PBEsol on r2SCAN geometries predicts that an O vacancy (4.5 Å into the monoclinic HfO2(001) from the electrode's outer plane; nearest its centre are Hf at 2.0 Å, Hf at 2.1 Å and Hf at 2.1 Å) in a stack of monoclinic HfO2(001) between TiN(111) electrodes (remark: atoms' shifts narrowly missed their lab check; one small model of the interface) has an initial-state O 1s binding energy shift due to the defect, for a single atom 3.5 Å from the defect centre of 0.01 eV and an initial-state Hf 4f binding energy shift due to the defect, for a single atom 3.8 Å from the defect centre of 0.05 eV.
PBEsol on HSE06 geometries gives an O vacancy (charge +1; spin moment 1 μB; 5.7 Å into the amorphous ZrO2 from the interface; nearest its centre are Zr at 2.1 Å, Zr at 2.1 Å and Zr at 2.2 Å) in a stack of all-amorphous ZrO2-on-Al2O3 stack (remark: atoms' shifts narrowly missed their lab check; one small model of the interface) an initial-state O 1s binding energy shift due to the defect, for a single atom 2.7 Å from the defect centre of 0.15 eV, an initial-state O 1s binding energy shift due to the defect, for a single atom 2.8 Å from the defect centre of 0.34 eV, an initial-state O 1s binding energy shift due to the defect, for a single atom 3.0 Å from the defect centre of 0.10 eV, an initial-state O 1s binding energy shift due to the defect, for a single atom 3.2 Å from the defect centre of 0.14 eV, an initial-state O 1s binding energy shift due to the defect, for a single atom 3.4 Å from the defect centre of 0.27 eV and a change in O 1s binding energy on introducing the defect (initial-state model, single atom, lower in value of 2 kinds of site 3.5 Å from the defect centre) of 0.04 eV.
PBEsol on HSE06 geometries predicts that N on O's site with added H (charge +5; spin moment 1 μB; 1.1 Å into the amorphous InGaZn4O7 from the interface; nearest its centre are O at 0.9 Å, H at 1.3 Å and N at 1.3 Å) in a stack of amorphous Al2O3 on amorphous InGaZn4O7 (remark: atoms' shifts narrowly missed their lab check; one small model of the interface; includes a wider rearrangement of the stack; atoms move off their sites) has an initial-state O 1s binding energy shift due to the defect, for a single atom 0.9 Å from the defect centre of 3.10 eV, an initial-state O 1s binding energy shift due to the defect, for a single atom 1.6 Å from the defect centre of 3.26 eV, an initial-state O 1s binding energy shift due to the defect, for a single atom 2.1 Å from the defect centre of 1.82 eV, an initial-state Zn 2p binding energy shift due to the defect, for a single atom 2.4 Å from the defect centre of 1.18 eV, an initial-state Zn 2p binding energy shift due to the defect, for a single atom 2.5 Å from the defect centre of 1.80 eV and an initial-state Zn 2p binding energy shift due to the defect, for a single atom 2.9 Å from the defect centre of 1.00 eV.
PBEsol on HSE06 geometries predicts that interstitial H (charge +1; 1.4 Å into the amorphous Hf0.5Zr0.5O2 from the SiO2/Hf0.5Zr0.5O2 interface nearest the channel's lower face; nearest its centre are H at 0.0 Å, O at 1.0 Å and O at 1.9 Å) in a stack of Hf0.5Zr0.5O2/SiO2 on Si(001) (remark: atoms' shifts narrowly missed their lab check; one small model of the interface) has an initial-state O 1s binding energy shift due to the defect, for a single atom 1.0 Å from the defect centre of 0.88 eV, an initial-state O 1s binding energy shift due to the defect, for a single atom 1.9 Å from the defect centre of 0.44 eV, a mean initial-state O 1s core-level shift (CLS) in binding energy due to the defect for 2 atoms at 2.6 Å from its centre of 0.09 eV, an initial-state Si 2p binding energy shift due to the defect, for a single atom 2.8 Å from the defect centre of 0.20 eV, a change in Hf 4f binding energy on introducing the defect (initial-state model, single atom, lower in value of 2 kinds of site 2.8 Å from the defect centre) of 0.11 eV and a defect-induced Hf 4f BE shift without final-state effects (one atom 2.8 Å from the defect center, higher signed value of the 2 site types there) of 0.48 eV.
PBEsol on r2SCAN geometries gives Al on Ti's site (1.0 Å outside the electrode's outer plane; nearest its centre are Al at 0.0 Å, O at 1.7 Å and O at 1.8 Å) in a stack of (010)-oriented monoclinic ZrO2 between two (001)-oriented TiN electrodes with O added at an areal density of 5.5 nm⁻² (remark: atoms' shifts narrowly missed their lab check; one small model of the interface; atoms move off their sites) an initial-state O 1s binding energy shift due to the defect, for a single atom 1.7 Å from the defect centre of -0.31 eV, an initial-state O 1s binding energy shift due to the defect, for a single atom 1.8 Å from the defect centre of 0.05 eV, a mean initial-state N 1s core-level shift (CLS) in binding energy due to the defect for 2 atoms at 1.9 Å from its centre of -0.38 eV, an initial-state Ti 2p binding energy shift due to the defect, for a single atom 2.6 Å from the defect centre of -0.69 eV, an initial-state O 1s binding energy shift due to the defect, for a single atom 2.8 Å from the defect centre of -0.07 eV and an initial-state Zr 3d binding energy shift due to the defect, for a single atom 3.2 Å from the defect centre of 0.10 eV.
PBEsol on r2SCAN geometries predicts that interstitial H (4.0 Å into the amorphous HfO2 from the electrode's outer plane; nearest its centre are H at 0.0 Å, Hf at 1.9 Å and Hf at 1.9 Å) in a stack of pair of (001) TiN electrodes separated by amorphous HfO2 and amorphous SiO2 (stack enriched in O by 1.7 atoms/nm²) (remark: atoms' shifts narrowly missed their lab check; one small model of the interface; the stack has a lower, rebuilt form; includes a wider rearrangement of the stack) has a defect-induced O 1s BE shift without final-state effects (one atom 2.4 Å from the defect center, higher signed value of the 2 site types there) of 0.29 eV, an initial-state O 1s binding energy shift due to the defect, for a single atom 2.5 Å from the defect centre of 0.03 eV, an initial-state O 1s binding energy shift due to the defect, for a single atom 3.0 Å from the defect centre of -0.12 eV, an initial-state Hf 4f binding energy shift due to the defect, for a single atom 3.1 Å from the defect centre of -0.16 eV, an initial-state O 1s binding energy shift due to the defect, for a single atom 3.3 Å from the defect centre of -0.28 eV and an initial-state Hf 4f binding energy shift due to the defect, for a single atom 3.4 Å from the defect centre of 0.03 eV.
PBEsol on r2SCAN geometries predicts that Al on Ta's site (0.3 Å outside the electrode's outer plane; nearest its centre are Al at 0.0 Å, O at 1.8 Å and N at 1.8 Å) in a stack of m-HfO2(001) between two TaN(001) contacts (remark: atoms' shifts narrowly missed their lab check; one small model of the interface; the stack has a lower, rebuilt form; includes a wider rearrangement of the stack) has an initial-state O 1s binding energy shift due to the defect, for a single atom 1.8 Å from the defect centre of 0.46 eV, an initial-state N 1s binding energy shift due to the defect, for a single atom 1.8 Å from the defect centre of -0.05 eV, a change in N 1s binding energy on introducing the defect (initial-state model, single atom, lower in value of 2 kinds of site 1.9 Å from the defect centre) of -0.85 eV, a defect-induced N 1s BE shift without final-state effects (one atom 1.9 Å from the defect center, higher signed value of the 2 site types there) of -0.42 eV, an initial-state Ta 4f binding energy shift due to the defect, for a single atom 2.8 Å from the defect centre of -0.24 eV and an initial-state Ta 4f binding energy shift due to the defect, for a single atom 2.9 Å from the defect centre of 0.17 eV.
PBEsol on HSE06 geometries gives an O vacancy (charge +2; 2.4 Å into the amorphous InGaZnO4 from the interface; nearest its centre are O at 2.1 Å, In at 2.2 Å and O at 2.4 Å) in a stack of all-amorphous HfO2-on-InGaZnO4 stack (remark: atoms' shifts narrowly missed their lab check; one small model of the interface; includes a wider rearrangement of the stack; atoms move off their sites) an initial-state O 1s binding energy shift due to the defect, for a single atom 2.1 Å from the defect centre of -0.27 eV, an initial-state In 3d binding energy shift due to the defect, for a single atom 2.2 Å from the defect centre of 0.46 eV, an initial-state O 1s binding energy shift due to the defect, for a single atom 2.4 Å from the defect centre of 0.75 eV, an initial-state O 1s binding energy shift due to the defect, for a single atom 2.7 Å from the defect centre of 0.29 eV, an initial-state In 3d binding energy shift due to the defect, for a single atom 2.7 Å from the defect centre of 0.49 eV and an initial-state O 1s binding energy shift due to the defect, for a single atom 2.9 Å from the defect centre of 0.60 eV.